Simulation summary

TaWTi (space group Amm2, orthorhombic); EAM (force field); polycrystalline shear modulus in the Voigt-Reuss-Hill approximation 72.10 GPa; modulus of elasticity (Hill average) 190.6 GPa; Poisson's ratio νH in the Hill approximation 0.322; longitudinal wave velocity of the polycrystalline aggregate 4.538 km/s; shear sound speed (polycrystalline) 2.325 km/s; Debye temperature from elastic constants 300.8 K
Mg2PbSeS2 (space group C2/m); MACE-MPA-0+D3(BJ) (machine-learned potential); polycrystalline shear modulus in the Voigt-Reuss-Hill approximation 36.71 GPa; modulus of elasticity (Hill average) 92.81 GPa; highest zone-center phonon frequency of the computed cell 335.3 cm-1; enthalpy of mixing ΔH_mix from the P-3m1 end members Mg2PbS3 and Mg2PbSe3 4.924 meV/atom; Poisson's ratio νH in the Hill approximation 0.264; longitudinal wave velocity of the polycrystalline aggregate 4.658 km/s
ordered LiZn0.5Cd0.5InSe3 (space group P1, triclinic); PET-OMAD-S (machine-learned potential); polycrystalline shear modulus in the Voigt-Reuss-Hill approximation 15.07 GPa; modulus of elasticity (Hill average) 39.96 GPa; highest zone-center phonon frequency of the computed cell 392.8 cm-1; enthalpy of mixing ΔH_mix from the Cm end members LiCdInSe3 and LiZnInSe3 1.031 meV/atom; Poisson's ratio νH in the Hill approximation 0.326; longitudinal wave velocity of the polycrystalline aggregate 3.464 km/s
K5AuI2Br2 (space group Cm, monoclinic); PET-OMAD-S (machine-learned potential); polycrystalline shear modulus in the Voigt-Reuss-Hill approximation 6.35 GPa; modulus of elasticity (Hill average) 16.57 GPa; highest zone-center phonon frequency of the computed cell 129.8 cm-1; enthalpy of mixing ΔH_mix from the C2/m end members K5AuI4 and K5AuBr4 3.792 meV/atom; Poisson's ratio νH in the Hill approximation 0.305; longitudinal wave velocity of the polycrystalline aggregate 2.551 km/s
Y2VPO8 (space group I-4m2, tetragonal); DFT-PBEsol; polycrystalline shear modulus in the Voigt-Reuss-Hill approximation 54.67 GPa; modulus of elasticity (Hill average) 145.1 GPa; elastic modulus C11 249.7 GPa; elastic modulus C12 41.23 GPa; elastic modulus C13 91.13 GPa
ordered Ba0.5Ca0.5C2N2S2 (space group C2, monoclinic); PET-OMAD-S (machine-learned potential); polycrystalline shear modulus in the Voigt-Reuss-Hill approximation 8.73 GPa; modulus of elasticity (Hill average) 23.23 GPa; Poisson's ratio νH in the Hill approximation 0.330; longitudinal wave velocity of the polycrystalline aggregate 3.677 km/s; shear sound speed (polycrystalline) 1.851 km/s; Debye temperature from elastic constants 231.3 K
Sn2Au4SbBi (space group I4/mmm, tetragonal); PET-MAD-S 1.6 (machine-learned potential); polycrystalline shear modulus in the Voigt-Reuss-Hill approximation 10.65 GPa; modulus of elasticity (Hill average) 30.68 GPa; Poisson's ratio νH in the Hill approximation 0.440
Mn5Pb (space group Cmmm, orthorhombic); PET-OMat-S (machine-learned potential); polycrystalline shear modulus in the Voigt-Reuss-Hill approximation 58.54 GPa; modulus of elasticity (Hill average) 148.3 GPa; Poisson's ratio νH in the Hill approximation 0.267; longitudinal wave velocity of the polycrystalline aggregate 4.253 km/s; shear sound speed (polycrystalline) 2.400 km/s; Debye temperature from elastic constants 337.0 K
ordered Ba1.5Sr0.5ZnAsSb (space group Pm, monoclinic); DFT-PBEsol; polycrystalline shear modulus in the Voigt-Reuss-Hill approximation 13.48 GPa; modulus of elasticity (Hill average) 34.85 GPa; highest zone-center phonon frequency of the computed cell 255.7 cm-1; enthalpy of mixing ΔH_mix from the P21/m end members Ba2ZnAsSb and Sr2ZnAsSb 3.424 meV/atom; Poisson's ratio νH in the Hill approximation 0.292; longitudinal wave velocity of the polycrystalline aggregate 2.973 km/s
TaHfMoP3 (space group R3, rhombohedral); PET-OMAD-S (machine-learned potential); polycrystalline shear modulus in the Voigt-Reuss-Hill approximation 112.5 GPa; modulus of elasticity (Hill average) 280.6 GPa; elastic modulus C11 259.8 GPa; elastic modulus C12 104.5 GPa; elastic modulus C13 148.8 GPa; elastic modulus C33 397.9 GPa
MgHf2Pd3 (space group P4/mmm); PET-OMat-S (machine-learned potential); polycrystalline shear modulus in the Voigt-Reuss-Hill approximation 28.11 GPa; modulus of elasticity (Hill average) 77.09 GPa; elastic modulus C11 119.7 GPa; elastic modulus C12 99.05 GPa; elastic modulus C13 85.04 GPa; elastic modulus C33 122.1 GPa
LiTi2IO6 (space group R3, rhombohedral); DFT-PBEsol; polycrystalline shear modulus in the Voigt-Reuss-Hill approximation 51.35 GPa; modulus of elasticity (Hill average) 135.7 GPa; elastic modulus C11 197.1 GPa; elastic modulus C12 112.9 GPa; elastic modulus C13 93.44 GPa